DFT results

Formula  Space group  Case  Method  Specific surface energy [J/m²]
monoclinic B3Al2As5  C2  (100) face, 4.1 Å film  PET-MAD-S 1.6 (machine-learned potential)  1.16